PBEsol on HSE06 geometries run on rutile SnO2 (P42/mnm), In on Sn's site, charge 0, spin 1/2, about Cs symmetry, nucleus: Sn with 6 O at 2.04 to 2.07 Å, 4.74 Å from the atom with the most spin finished: Voronoi spin population of the atom = -0.001 electrons
ωB97M-V/C-PCM//B3LYP-D4 run on hydrolysis of the Si–Ge bond in the SiGe cluster model SiF3-Ge(SiH3)3 by H2O in aqueous solution, +3 explicit H2O, pure H2O, associative (remark: this method missed its lab check; ωB97M-V's barriers for Ge and SiGe are far above those from measured etch rates) finished: largest free energy barrier at 25 °C measured from the reactants or any preceding minimum = 77.0 kJ mol⁻¹, log10 k (Eyring, per bond, k in s⁻¹, 25 °C, pure water) = -0.7
TASK run on interstitial H in the near-interface region of the Al2SiO5/GaN(0001) system, a-Al2SiO5 on N-face GaN(000-1), interface 2, 2.8 Å into the a-Al2SiO5, 1 O neighbours for q = +1, 1 Al for q = -1 (remark: one site in one model; a metastable level in HSE06; the same calculation in HSE06 missed its lab check) finished: E(0/-1) − EV, with EV of GaN = 0.90 eV
hybrid DFT (HSE06) run on monoclinic ZrO2, sulfur-for-oxygen substitution (SO), charge -1, spin 1/2, on the O site with 3 Zr at a mean 2.09 Å, about C1 symmetry, nucleus: O with 4 Zr at 2.15 to 2.28 Å, 3.82 Å from the atom with the most spin finished: smallest-magnitude principal value of the ¹⁷O hyperfine tensor = 1.63 MHz, ¹⁷O principal hyperfine coupling constant (middle by magnitude) = 1.79 MHz, ¹⁷O HFC principal value Aii (greatest in magnitude) = -4.86 MHz, A_iso^core(¹⁷O) = 1.36 MHz
r2SCAN ΔSCF on r2SCAN+rVV10 geometries run on Ge(100)-(2×1), with one OH and one H on each dimer, and every OH on the same side of the row, F atom (in F5W; bonded to W; accepting an H bond from O; one of 4 alike) of the adsorbed product of the step O-H* + WF6 → O-WF5* + HF, coverage 0.78 per nm² (remark: not checked against measurements; the product may have lower forms) finished: initial-state component of the F 1s binding energy shift with respect to F bound to W in gaseous WF6 = -1.32 eV
hybrid DFT (HSE06) run on alpha-quartz SiO2, tin-oxygen pair (Sn(Si)–O(i)), lowest-energy configuration for each charge state (remark: not checked against measurements) finished: V_rel (q = 0) = 25.5 Å3, strain derivative of the formation energy in charge state 0 under tensile biaxial strain in the (001) plane = -71 meV/%, dE_f/dε for uniaxial stress ∥ [100] (ε > 0 in tension, q = 0, min. over orientations) = -49 meV/%, strain sensitivity of the defect formation energy under [100] uniaxial tensile stress, signed maximum over orientations (q = 0) = -15 meV/%
DFT (r2SCAN) run on amorphous In-Ga-Zn oxide (In:Ga:Zn = 4:2:3), O atom (bonded to 2 In and 1 Ga; to 1 In, 1 Ga and 1 Zn without the defect; 3.29 Å from the defect) at an O vacancy (charge +2; the missing O was bonded to 1 In, 1 Ga and 1 Zn; nearest metals In at 2.3 Å, Zn at 2.7 Å, Zn at 2.7 Å, Ga at 3.2 Å and Ga at 3.4 Å) (remark: such values missed their lab check; a learned potential made the glass; includes a lasting rearrangement of the glass) finished: ¹⁷O QCC (C_Q) = 5.42 MHz, asymmetry parameter η of the electric field gradient tensor = 0.50
HSE06 on r2SCAN geometries run on non-crystalline In-Zn oxide of metal composition In:Zn = 1:2, O atom (bonded to 2 In and 2 Zn; 3.91 Å from the defect) at interstitial H (charge -1; as H on metal; nearest metals Zn at 1.6 Å, Zn at 1.7 Å, Zn at 3.2 Å, Zn at 3.2 Å and Zn at 3.2 Å) (remark: such values missed their lab check; a learned potential made the glass; usually not the lowest form at this charge) finished: ¹⁷O QCC (C_Q) = 1.83 MHz